DFT results

disordered RuO$_2$ on Ru(0001) with an OH density of 3.8 nm⁻² (ruthenium native-oxide model), reaction O-H* + HfCp(OMe)3 → O-Hf(C5H5)(OMe)2* + MeOH (HfCp(OMe)3 = (cyclopentadienyl)trimethoxohafnium), 1.57 nm² supercell | r²SCAN+rVV10 (remark: not checked against measurements; a structure isn't fully relaxed; one patch of a glass that a learned potential made; the path is probably at a poor site) | reaction energy to the adsorbed products, relative to the separated reactants: -1.71 eV | desorption energy of the gaseous by-product: 0.98 eV
a-Al$_2$O$_3$ (7.2 OH/nm²), reaction [C6H6N]* + GaCl3 → Cl* + [C6H6N]GaCl2 at a full inhibitor layer of aniline (bound by aniline + OH* → C6H6N* + H2O; 4.5 per nm²), less one molecule per cell,, 1.11 nm² supercell | rev-vdW-DF2//r²SCAN+rVV10 (remark: not checked against measurements; one patch of a glass that a learned potential made; the slab has a lower form) | net reaction energy with reactants and products at infinite separation: 0.23 eV
amorphous WO3 with 4.1 OH per nm² (a model of tungsten's native oxide), H2 adsorbed on a full inhibitor layer of ethanol (bound by EtOH + OH* → C2H5O* + H2O; 3.4 per nm²), 1.46 nm² cell | rev-vdW-DF2//r²SCAN+rVV10 (remark: r2SCAN+rVV10 missed its lab check on layers' densities and losses; one patch of a glass that a learned potential made) | adsorption energy for molecular (undissociated) adsorption, negative if favorable: -0.10 eV
Co (0001), bare, reaction Ru(acac)3 → Ru(acac)2* + acac* (Ru(acac)3 = tris(acetylacetonato)ruthenium), 1.47 nm² slab cell, gas phase at 10 Pa | transition-state theory on r²SCAN+rVV10 (remark: this method missed its lab check on sticking probabilities; crowded by its periodic images; from a constrained structure, not a true saddle; the adsorbed molecule has a nearly broken bond; with estimated vibrations) | Arrhenius activation energy of the surface reaction starting from the adsorbed state at 250 °C: 0.28 eV | log10 of the pre-exponential factor for the reaction from the adsorbed state in s⁻¹ at 250 °C: 11.6 | log10 of the rate constant from the adsorbed state in s⁻¹ at 250 °C: 9.0 | log10 of the forward rate per site in s⁻¹ at 250 °C, ignoring the reverse reaction: 4.1
β-Si$_3$N$_4$(0001) surface terminated with 6.0 Si-H and 6.0 NH groups per nm², reaction Si-H* + Ru(tmm)(CO)3 → Si-Ru(CO)3(tmm·H)* (Ru(tmm)(CO)3 = tricarbonyl(trimethylenemethane)ruthenium), 1.50 nm² supercell | r²SCAN+rVV10 (remark: this method missed its lab check on barriers; from a constrained structure, not a true saddle) | reaction barrier from the adsorbed state: 2.00 eV | transition-state energy relative to the separated reactants: 1.47 eV
W (110), bare, reaction [C2H6N]* + AlMe3 → Me* + [C2H6N]AlMe2 (AlMe3 = trimethylaluminium) at a full inhibitor layer of bis(dimethylamino)dimethylsilane (bound by SiMe2(NMe2)2 → SiC4H12N* + C2H6N*; 1.3 per nm²), 1.48 nm² slab cell, gas phase at 10 Pa | transition-state theory on optB88-vdW//r²SCAN+rVV10 (remark: not checked against measurements; from a constrained structure, not a true saddle; the top may be a constrained point on the way into the layer; with estimated vibrations) | log₁₀ of the net reaction rate per surface site (s⁻¹) at 150 °C, side reactions ignored: -0.8 | log₁₀ of the net reaction rate per surface site (s⁻¹) at 250 °C, side reactions ignored: -1.1 | log₁₀ of the net reaction rate per surface site (s⁻¹) at 350 °C, side reactions ignored: -1.2
Ru (0001), bare, reaction HfCp(NMe2)3 → Hf(C5H5)(NMe2)2* + NMe2* (HfCp(NMe2)3 = (cyclopentadienyl)tris(dimethylamido)hafnium) at a full inhibitor layer of (dimethylamino)dimethyl(octyl)silane (bound by SiMe2(nOct)(NMe2) → SiC12H28N* + ½ H2; 1.9 per nm²), 1.57 nm² slab cell, gas phase at 10 Pa | transition-state theory on r²SCAN+rVV10 (remark: not checked against measurements; may include the layer's own decomposition; other bonds change too; the inhibitors move aside, over an unknown barrier; with estimated vibrations) | log10 of the pre-exponential factor for the reaction from the adsorbed state in s⁻¹ at 250 °C: 8.4
Cu (111), bare, reaction [C5H4N]* + HfCp2Me2 → Me* + [C5H4N]Hf(C5H5)2Me* (HfCp2Me2 = bis(cyclopentadienyl)dimethylhafnium) at a full inhibitor layer of pyridine (bound by pyridine → C5H4N* + ½ H2; 4.7 per nm²), less one molecule per cell,, 1.48 nm² slab cell, gas phase at 10 Pa | transition-state theory on rev-vdW-DF2//r²SCAN+rVV10 (remark: not checked against measurements; an unconfirmed saddle; the product can fall back, so it assumes a further step that takes 1 s; with estimated vibrations) | log₁₀ of the net reaction rate per surface site (s⁻¹) at 150 °C, side reactions ignored: -29.0 | log₁₀ of the net reaction rate per surface site (s⁻¹) at 250 °C, side reactions ignored: -26.2 | log₁₀ of the net reaction rate per surface site (s⁻¹) at 350 °C, side reactions ignored: -24.2
aminated monoclinic HfO$_2$(001) surface with 3.8 NH$_2$ and 3.8 OH groups per nm² (all in bridging sites), reaction O-H* + HfCl4 → O-HfCl3* + HCl, 1.06 nm² supercell | r²SCAN+rVV10 (remark: not checked against measurements; the slab has a lower form) | reaction energy to the adsorbed products, relative to the separated reactants: -2.27 eV | net reaction energy with reactants and products at infinite separation: -1.65 eV | desorption energy of the gaseous by-product: 0.62 eV
amorphous MoO$_3$ surface bearing 4.1 OH groups per square nanometer, a model of the native oxide on Mo metal, reaction [C2H3O2]* + MoO2Cl2 → Cl* + [C2H3O2]MoO2Cl* at a full inhibitor layer of acetic acid (bound by AcOH + OH* → C2H3O2* + H2O; 4.1 per nm²), 1.46 nm² slab cell, gas phase at 10 Pa | transition-state theory on rev-vdW-DF2//r²SCAN+rVV10 (remark: not checked against measurements; a structure isn't fully relaxed; from a constrained structure, not a true saddle; one patch of a glass that a learned potential made; the product can fall back, so it assumes a further step that takes 1 s; the reference layer relaxed to a lower form; with estimated vibrations) | log₁₀ of the net reaction rate per surface site (s⁻¹) at 250 °C, side reactions ignored: -7.9 | log₁₀ of the net reaction rate per surface site (s⁻¹) at 400 °C, side reactions ignored: -9.3 | log₁₀ of the net reaction rate per surface site (s⁻¹) at 550 °C, side reactions ignored: -10.2
bare cubic TaN(100), distorted, reaction MoO2(acac)2 → C10H13MoO6* + H* (by C-H scission, on the surface's metal atoms; MoO2(acac)2 = bis(acetylacetonato)dioxomolybdenum), 1.54 nm² cell | RPBE//r²SCAN+rVV10 (remark: not checked against measurements; a structure isn't fully relaxed; its electronic state is in doubt; other bonds change too; the ideal slab's distortion is peculiar to this cell) | reaction energy to the adsorbed products, relative to the separated reactants: -3.59 eV
clean (100)-oriented TiN surface, tricarbonyl(trimethylenemethane)ruthenium adsorbed on a full inhibitor layer of diethyl sulfide (bound by Et2S → C2H5S* + C2H5*; 2.2 per nm²), 1.78 nm² supercell | r²SCAN+rVV10 (remark: not checked against measurements) | adsorption energy for molecular (undissociated) adsorption, negative if favorable: -0.92 eV
methylated amorphous SiO2 (a model of SiOCH), with 2.8 Si-CH3 and 1.4 OH per nm², reaction C2H3O2* + HCl → AcOH + Cl* at a full inhibitor layer of acetic acid (bound by AcOH + OH* → C2H3O2* + H2O; 0.7 per nm²), 1.45 nm² cell, gas at 10 Pa | transition-state theory on HSE06-D3(BJ)//r²SCAN+rVV10 (remark: r2SCAN+rVV10 missed its lab check on layers' densities and losses; a higher saddle may lie on the way; one patch of a glass that a learned potential made; the saddle covers only part of the step; the slab may have a lower form) | log₁₀ of the net reaction rate per surface site (s⁻¹) at 150 °C, side reactions ignored: -4.7 | log₁₀ of the net reaction rate per surface site (s⁻¹) at 250 °C, side reactions ignored: -3.7 | log₁₀ of the net reaction rate per surface site (s⁻¹) at 350 °C, side reactions ignored: -3.1 | log₁₀ of the net reaction rate per surface site (s⁻¹) at 450 °C, side reactions ignored: -2.6
Mo (110), bare, reaction MoCl5 → MoCl4* + Cl* at a full inhibitor layer of (dimethylamino)dimethyl(octyl)silane (bound by SiMe2(nOct)(NMe2) → SiC12H28N* + ½ H2; 2.6 per nm²), 1.54 nm² supercell | rev-vdW-DF2//r²SCAN+rVV10 (remark: not checked against measurements; from a constrained structure, not a true saddle; the adsorbed precursor is ionized, so this holds only at about one per cell) | reaction barrier from the adsorbed state: 1.55 eV
2×1-reconstructed Si(100) with both atoms of each dimer terminated by one Cl apiece, reaction Cl* + Si3H8 → H* + SiH(SiH3)2Cl, 1.18 nm² supercell | HSE06-D3(BJ)//r²SCAN+rVV10 (remark: r2SCAN+rVV10 missed its lab check on barriers) | reaction barrier from the adsorbed state: 1.60 eV | transition-state energy relative to the separated reactants: 1.19 eV
wurtzite CoO(0001) with 5.7 bridging OH per nm² (a model of native cobalt oxide), reaction C6H11* + H2O → C6H12O + H* at a full inhibitor layer of 3-hexyne (bound by hexyne + H* → C6H11*; 2.8 per nm²), 1.40 nm² slab cell, gas phase at 10 Pa | transition-state theory on rev-vdW-DF2//r²SCAN+rVV10 (remark: r2SCAN+rVV10 missed its lab check on layers' densities and losses; a higher saddle may lie on the way; a lower path may exist; includes a rearrangement of the surface; this method nearly closes the oxide's gap; with estimated vibrations) | log10 of the rate constant from the adsorbed state in s⁻¹ at 250 °C: -4.8
hydroxylated (0001) surface of hexagonal La$_2$O$_3$ with 10.0 OH groups per nm², reaction Ru(tmm)(CO)3 → RuC7H6O3* (in which the surface's O-H bond parts; Ru(tmm)(CO)3 = tricarbonyl(trimethylenemethane)ruthenium) at a full inhibitor layer of butanethiol (bound by BuSH + OH* → C4H9S* + H2O; 5.8 per nm²), 1.20 nm² slab cell, gas phase at 10 Pa | transition-state theory on rev-vdW-DF2//r²SCAN+rVV10 (remark: not checked against measurements; from a constrained structure, not a true saddle; the final products' energy is unknown; the slab has a lower form; the surface has many forms, and lower ones may exist; with estimated vibrations) | log₁₀ of the net reaction rate per surface site (s⁻¹) at 150 °C, side reactions ignored: -69.6 | log₁₀ of the net reaction rate per surface site (s⁻¹) at 250 °C, side reactions ignored: -56.5 | log₁₀ of the net reaction rate per surface site (s⁻¹) at 350 °C, side reactions ignored: -47.7
pristine Si–Co–Si trilayer-terminated CoSi$_2$(111), reaction [C6H6N]* + MoCl5 → Cl* + [C6H6N]MoCl4 at a full inhibitor layer of aniline (bound by aniline → C6H6N* + H*; 3.6 per nm²), 1.10 nm² slab cell, gas phase at 10 Pa | transition-state theory on optB88-vdW//r²SCAN+rVV10 (remark: not checked against measurements; an unconfirmed saddle; the adsorbed precursor is ionized, so this holds only at about one per cell; with estimated vibrations) | log10 of the rate constant from the adsorbed state in s⁻¹ at 400 °C: -2.3
(2×1)-reconstructed Si$_{0.5}$Ge$_{0.5}$(100) with each dimer atom capped by one Cl, reaction PH2(tBu) → PH(tBu)* + H* (PH2(tBu) = (tert-butyl)phosphine), 1.22 nm² slab cell, gas phase at 10 Pa | transition-state theory on optB88-vdW//r²SCAN+rVV10 (remark: r2SCAN+rVV10 missed its lab check on sticking probabilities; a lower, reacted state exists; one random arrangement of the alloy; the product can fall back, so it assumes a further step that takes 1 s; with estimated vibrations) | log₁₀ of the net reaction rate per surface site (s⁻¹) at 150 °C, side reactions ignored: -15.9 | log₁₀ of the net reaction rate per surface site (s⁻¹) at 250 °C, side reactions ignored: -15.4 | log₁₀ of the net reaction rate per surface site (s⁻¹) at 350 °C, side reactions ignored: -15.0 | log₁₀ of the net reaction rate per surface site (s⁻¹) at 450 °C, side reactions ignored: -14.7
2×1-reconstructed Ge(100) with both atoms of each dimer terminated by one H apiece, reaction Si2H6 → SiH2(SiH3)* + H*, 1.28 nm² supercell | r²SCAN+rVV10 (remark: not checked against measurements) | reaction energy to the adsorbed products, relative to the separated reactants: -0.30 eV
bare C54-TiSi2(001), reaction Ru(C6H6)(chd) → C12H13Ru* + H* (by C-H scission; Ru(C6H6)(chd) = (benzene)(1,3-cyclohexadiene)ruthenium), 1.57 nm² cell | r²SCAN+rVV10 (remark: this method missed its lab check on barriers; a higher saddle may lie on the way; the adsorbed molecule has a nearly broken bond; the slab has a lower form) | reaction barrier from the adsorbed state: 0.64 eV